Calculated properties

Ti3Nb2W2N7 in P3m1 / PBEsol / C33 768.3 GPa / C44 200.8 GPa / Poisson's ratio (Hill) 0.228
AgIn2Sn2 in I4mm, (110) surface, 11.5 Å film / HSE06 / calculated bandgap energy 0.0 eV
epsilon-Fe, substitutional Be (Be_Fe), 1 of 36 replaced / r²SCAN (remark: doubtful: the cells may be in different spin or electronic states, so their differences needn't come from the stated change) / substitutional energy -17.2 eV
MnCo4 (110) in #87, d_slab = 7.7 Å / HSE12 / calculated bandgap energy 0.0 eV
Cu4Al, (110) surface slab, parent-cubic {210} orientation, thickness of about 12 Å, with replacement of the outermost copper by nickel / HSE06 / work function Φ 4.4 eV
rock salt InP in #225 / HSE06 / near-Fermi-level density of states (DOS, window half-width ≈ 0.4 eV) 0.414 states/eV per atom
WMo2O6 in #136 / HSE03 / near-Fermi-level density of states (DOS, window half-width ≈ 0.4 eV) 0.282 states/eV per atom
1T-ZrTe2 in P-3m1, Pb substituting for Zr, 1 in 9 / r²SCAN / near-Fermi-level density of states (DOS, window half-width ≈ 0.4 eV) 0.330 states/eV per atom
InGa2AsSb2 in #8 / PBEsol / lowest q = 0 optical phonon frequency ν_opt (minus sign if imaginary) 43.65 cm⁻¹
D022 NbAl3, Pd dopant on a Nb site (Pd_Nb), 1 of 9 replaced / vdW-DF2 / near-Fermi-level density of states (DOS, window half-width ≈ 0.4 eV) 0.216 states/eV per atom
TiRu3Al2 in #164 / r²SCAN / a-axis lattice constant 4.276 Å / unit-cell edge length c 5.179 Å / theoretical density 8.203 g/cm^3 / average nearest-neighbour interatomic distance 2.584 Å / minimum nearest-neighbour distance 2.581 Å
VAl4O7 in Cmcm, neutral Al vacancy (site 2 of 2), 48-atom cell / HSE06 / calculated gap between the highest occupied and lowest unoccupied levels 2.328 eV / cell spin magnetic moment 9 μB / highest spin magnetic moment among all atomic sites 2.411 μB
Co5GaBC in #44 / HSE06 (remark: doubtful: it relaxed to a cell whose proportions differ from the given one's by over 8%) / mean atomic volume 10 Å3/atom
ordered In0.2Al0.8As0.8Sb0.2 in #160, neutral Cu at an interstitial site (Cu_i), 40-atom host supercell / r2SCAN+D4 (remark: doubtful: the moment doesn't fit the electron count, so bands are partly filled on this k-mesh) / cell spin magnetic moment 0.556 μB / highest spin magnetic moment among all atomic sites 0.092 μB
MgLa2Al in Fm-3m, (110) surface, 10.8 Å film / HSE06 / near-Fermi-level density of states (DOS, window half-width ≈ 0.2 eV) 0.673 states/eV per atom
MnCo3Al2 in #164, Si dopant on an Al site (Si_Al) (site 3 of 3), 1 of 12 replaced / HISS / near-Fermi-level density of states (DOS, window half-width ≈ 0.4 eV) 0.304 states/eV per atom / spin polarization P close to the Fermi level -28.33 % / cell spin magnetic moment 45.68 μB / highest spin magnetic moment among all atomic sites 3.798 μB
YCuS2 (001) in #19, d_slab = 18.5 Å / r²SCAN / calculated minimum direct band gap 1.357 eV
Au2InSn (11-20) in #160, d_slab = 5.9 Å / HISS (remark: doubtful) / work function Φ 4.4 eV
Co4Al5Si in #2, Mn dopant on a Co site (Mn_Co) (12-fold site), 1 of 12 replaced / r²SCAN / a-axis lattice constant 3.998 Å / unit cell dimension b 5.489 Å / unit-cell edge length c 6.346 Å / doped-site bond distance d_avg, averaged over the 12 nearest neighbours 2.598 Å / ΔV/V (per-atom volumes) 1.712 %
ZrIrCuAl (110) in #216, d_slab = 8.9 Å / r²SCAN / average nearest-neighbour interatomic distance 2.605 Å / distance between the top and bottom atomic planes of the slab 7.039 Å / minimum nearest-neighbour distance 2.565 Å
CoCu6Al in #47, Ni dopant on a Co site (Ni_Co), 1 of 4 replaced / r²SCAN / near-Fermi-level density of states (DOS, window half-width ≈ 0.4 eV) 0.358 states/eV per atom / spin polarization P close to the Fermi level -3.24 % / cell spin magnetic moment 1.921 μB / highest spin magnetic moment among all atomic sites 1.885 μB
Na2AlScTeSe3 in #12 / PBEsol / calculated bandgap energy 0.5 eV
Cu2GeSSe2 (100) in #36, d_slab = 5.8 Å / HSEsol+SOC (remark: doubtful: it includes the strain energy of another functional's geometry) / γ_surf 0.2 J/m^2
MgY2GeO6 in #148, neutral vacancy on the Ge sublattice (V_Ge), 40-atom host supercell / r²SCAN / average nearest-neighbor outward relaxation at the defect site 0.120 Å / maximum host-atom displacement 0.568 Å